We ran r2SCAN+rVV10 on the reaction thiophene → C4H4S* (with its ring open) on clean Mo(110) surface (1.12 nm² supercell) (remark: the saddle may be that of another motion) and found that its Bader charge of the reacting Mo atom at the transition state is 0.28 e, its Bader charge of the reacting S atom at the transition state is -0.11 e and its Bader charge of the reacting C atom at the transition state is -0.35 e.
When the reaction MoCl5 → MoCl4* + Cl* on bare W(110) (1.13 nm² cell) is calculated with r2SCAN+rVV10, the Bader charge of the reacting Mo atom at the transition state is 1.13 e and the Bader charge of the reacting Cl atom at the transition state is -0.59 e.
We ran r2SCAN+rVV10 on the reaction MoF6 → MoF5* + F* on Ru(0001)-(2×2)-O (0.25 ML, hcp sites) (1.01 nm² supercell) and found that its Bader charge of the reacting Mo atom at the transition state is 2.70 e and its Bader charge of the reacting F atom at the transition state is -0.66 e.
When the reaction O-H* + MoOCl4 → O-MoOCl3* + HCl at a full inhibitor layer of bis(dimethylamino)dimethylsilane (bound by SiMe2(NMe2)2 + H* → SiC4H12N* + C2H7N; 2.1 per nm²) on amorphous SiO2 with 4.1 OH/nm² (1.45 nm² supercell) is calculated with r2SCAN+rVV10 (remark: one patch of a glass that a learned potential made; the slab has a lower form), the Bader charge of the reacting Mo atom at the transition state is 2.37 e and the Bader charge of the reacting Cl atom at the transition state is -0.62 e.
We ran r2SCAN+rVV10 on the reaction MoCl5 → MoCl4* + Cl* at a full inhibitor layer of trimethoxy(propyl)silane (bound by Si(nPr)(OMe)3 → SiC6H15O3* + ½ H2; 1.8 per nm²), less one molecule per cell, on bare Pt(111) (1.67 nm² cell) and found that its Bader charge of the reacting Mo atom at the transition state is 1.68 e and its Bader charge of the reacting Cl atom at the transition state is -0.46 e.